DFT results

PBEsol gives H_i× in N4NbW2Zr (Pmm2) (32-atom host supercell) (remark: doubtful) a density of states within about 0.4 eV of the Fermi energy of 0.306 states/eV per atom.
r2SCAN+D3(BJ) gives Bi_Te in PtTe (R-3m) (1 of 14 replaced) a density of states within about 0.4 eV of the Fermi energy of 0.429 states/eV per atom.
r2SCAN+SOC gives Va_Hf× (site 2 of 2) in ordered Hf0.6Zr0.4N (C2/m) (30-atom host supercell) a density of states within about 0.4 eV of the Fermi energy of 0.231 states/eV per atom.
PBEsol predicts that MoO8Sn2V (Imm2) has a theoretical density of 6.229 g/cm³, an average nearest-neighbour interatomic distance of 1.988 Å, an a of 6.556 Å, a b-axis lattice constant of 6.601 Å, a unit-cell parameter c of 6.312 Å and an average distance d_avg from V to the 6 nearest atoms of 1.976 Å.